Calculations on a ferroelectric o-phase (Pca21) ZrO₂ (111) layer between two grounded Ru (0001) contacts (6 cation planes thick, hcp Ru strained to fit the film, abrupt single-domain model, polarization counted from cubic fluorite, with 1/2 H added for each outermost cation at its top interface, polarized away from the top interface) with HSE06 band edges on the r2SCAN+rVV10 line-up (remark: this method missed its lab check) yield an electron barrier (interface that the polarization points away from) of 2.14 eV, an electron barrier (interface that the polarization points toward) of 2.27 eV, a hole barrier (interface that the polarization points away from) of 3.37 eV and a hole barrier (interface that the polarization points toward) of 3.23 eV.
Calculations on the 6-cation-layer rutile (P42/mnm) GeO₂(101) slab in vacuum (2×1 cell, with 1 × (O replaced by 2 F) on each face per 46 Å² cell) with r2SCAN on r2SCAN+rVV10 geometries (remark: not checked against measurements) yield a surface energy (mean of both faces, relative to the crystal and free HF and H2O at 0 K) of 1.18 J/m2, an energy relative to the bulk rutile (P42/mnm) phase and free HF and H2O at 0 K of 285.1 meV per cation, an energy change from the bare film (per O replaced by 2 F, taking up HF and giving off H2O, negative if favorable) of -1.759 eV and a magnitude of the difference between its faces' vacuum levels of 0.00 eV.
With hybrid DFT (HSE06), we obtain for an O vacancy with one H 2.4 Å away (charge 0; as H on metal; the missing O was bonded to 1 Ga and 2 Zn; the metals nearest to the vacant site are Zn at 1.6 Å, Ga at 1.8 Å, Ga at 2.7 Å, Zn at 2.9 Å and Zn at 3.4 Å) in amorphous In-Ga-Zn oxide (In:Ga:Zn = 1:3:6) (remark: not checked against measurements; a learned potential made the glass) an energy relative to the mean of the two neighbouring charge states (positive if this form is never stable) of 1.16 eV.
With r2SCAN+rVV10, we obtain for the band of the twist of CH2 bonded to C and N (mixed with the rock of CH3 bonded to C; the lower in wavenumber of 2 such; one mode per cell) at the reacting site before the step O-SiH2(NEt2)* + H2O → O-SiH2(OH)* + HNEt2 (earlier: SiH2(NEt2)2 binds at O-H and loses NEt2 as HNEt2) on amorphous InGaZnO₄ surface carrying 6.9 × 10¹⁴ OH/cm² (1.2 nm² cell) (remark: such values missed their lab check in r2SCAN+rVV10; one small patch, and a learned potential made the glass) a harmonic wavenumber of 1318 cm-1.